YPt2Al2 [I4/mmm] by DFT-r2SCAN → G-modulus 29 GPa, Young modulus 80 GPa
Mg8Hg3PdS12 [P1] by DFT-r2SCAN → bulk modulus B 58 GPa